DFT results

| crystal | case | method | remark | C_Q (e²qQ/h) of ¹⁷O [MHz] | asymmetry parameter η of the electric field gradient tensor |
|---|---|---|---|---|---|
| amorphous InGaZnO4 of low density (5.53 g/cm³) | O atom (bonded to 2 In, 1 Ga and 1 Zn; 3.58 Å from the defect) at interstitial H (charge -1; as a hydroxyl; nearest metals Zn at 2.4 Å, Ga at 2.5 Å, In at 2.5 Å, In at 2.8 Å and Ga at 3.2 Å) | r2SCAN meta-GGA | such values missed their lab check; a learned potential made the glass; metals trap two of the electrons, and in HSE06 such forms are almost never as stable as charge +1; includes a lasting rearrangement of the glass; the sign means little, as η is near 1 | -2.09 | 0.94 |